Simulation summary

formula; symmetry; case; method; remark; result
quartz (SiO₂); P3₂21; complex formed by an O vacancy defect and a substitutional Mg impurity at the Si site, net spin 1 μB at charge +1 and 0 μB at charge 0; DFT (r2SCAN); such barriers missed their lab check, and real ones can be far lower; E_b (Marcus), hole capture, q = 0 0.00 eV
diamond cubic Si; -; complex formed by C at a substitutional site and C at a substitutional site, net spin 0 μB at charge 0 and 1 μB at charge -1; DD-r²SCAN; "the spin is unsure; may be a broken-symmetry spin state; the pair isn't bound at some charges; such barriers missed their lab check, and real ones can be far lower"; E_b (Marcus), hole capture, q = -1 0.67 eV
wurtzite GaN; P6₃mc; complex formed by interstitial F and a substitutional Li impurity at the Ga site, net spin 0 μB at charge +1 and 1 μB at charge 0; HISS; "the same atoms are lower as another defect; the spin is unsure; may be a broken-symmetry spin state; the carrier's state changes on the way, so the curve is extrapolated; such barriers missed their lab check, and real ones can be far lower"; activation barrier for capture of an electron at charge +1, Marcus model 1.44 eV
monoclinic HfO2; P21/c; Nb on Hf's site next to interstitial H, net spin 1 μB at charge +1 and 0 μB at charge 0, in a metastable form at charge +1; DFT (r2SCAN); "a lower electronic state was found; one vibration describes it poorly; the host also self-traps holes; such barriers missed their lab check, and real ones can be far lower"; E_b (Marcus), hole capture, q = 0 0.00 eV
m-ZrO₂; -; substitutional Au impurity at the Zr site, net spin 1 μB at charge -2 and 0 μB at charge -3, in a metastable form at charge -2; hybrid DFT (HSE06); "it has rearranged away from the named sites; other motions may carry the capture; one vibration describes it poorly; such barriers missed their lab check, and real ones can be far lower"; activation barrier for capture of an electron at charge -2, Marcus model 0.07 eV
ordered Hf₀.₅Zr₀.₅O₂; Pc; oxygen divacancy, on the O site with 2 Hf + 2 Zr neighbours at a mean 2.19 Å and the O site with 2 Hf + 2 Zr neighbours at a mean 2.19 Å, net spin 1 μB at charge +1 and 0 μB at charge 0, in a metastable form at charge +1; DFT (r2SCAN); "the host also self-traps holes; such barriers missed their lab check, and real ones can be far lower"; E_b (Marcus), hole capture, q = 0 1.94 eV
anatase TiO₂; -; substitutional vanadium impurity at the Ti site, net spin 0 μB at charge +1 and 1 μB at charge 0; DFT (r2SCAN); "the carrier changes its orbital on the way; such barriers missed their lab check, and real ones can be far lower"; activation barrier for capture of an electron at charge +1, Marcus model 0.00 eV